Calculated properties

Q: What does r²SCAN give for a Zn atom (bonded to 4 O; 3.40 Å from the defect) at interstitial H (charge -1; as H on metal; nearest metals Zn at 1.7 Å, Ga at 1.8 Å, Ga at 3.0 Å, Zn at 3.3 Å and Ga at 3.3 Å) in amorphous InGaZnO4 (cooled at 3 K/ps) (remark: such values missed their lab check; a learned potential made the glass; usually not the lowest form at this charge; includes a lasting rearrangement of the glass)?
A: The nuclear quadrupole coupling constant C_Q of ⁶⁷Zn is 34.1 MHz and the electric-field-gradient (EFG) asymmetry η is 0.19.